[DFT-PBEsol] Hg3S2Se (Cm), (010) surface, 6.3 Å film: mean distance to the nearest neighbour = 2.512 Å, distance between the film's outermost nuclei = 4.676 Å, shortest distance between two atoms = 2.466 Å
[DFT-PBEsol] tetragonal AgBiMo2O8 (I-4, tetragonal): electron effective mass = 1.58 electron masses
[DFT-PBE] YNi, (001) film, approximately 11 Å thick, with Cr on the outermost Ni sites: work function = 3.22 eV
[DFT-PBEsol] rhombohedral ScAlO3 (R3c, rhombohedral): elastic Debye temperature = 786.7 K